Computed values

| Formula | Functional | Remark | Result |
|---|---|---|---|
| In in place of one Mo atom in the top plane of the Mo(100) surface | BEEF-vdW on rescaled rev-vdW-DF2 geometries | the same calculation in rev-vdW-DF2 missed its lab check on pure metals | substitution energy of In for Mo (In referenced to gas-phase InH₃ minus 3/2 H₂, Mo to solid Mo) -3.57 eV; segregation energy ΔE_seg referenced to a like site 4.6 Å beneath the surface (negative values favour this site) -3.00 eV |
| Mg-doped stepped Ir(211) (one dopant atom on the Ir site 2.2 Å below the surface) | RPBE on rescaled rev-vdW-DF2 geometries | the same calculation in rev-vdW-DF2 missed its lab check on pure metals | Mg-for-Ir substitution energy vs. solid magnesium and iridium -1.03 eV; segregation energy ΔE_seg referenced to a like site 4.6 Å beneath the surface (negative values favour this site) -0.54 eV |